First-principles data

According to HSE06, a neutral Se-site vacancy (site 3 of 3) in orthorhombic Zn6SSe5 (Pmm2) (24-atom cell, from the pure elements) has a formation energy of 3.94 eV.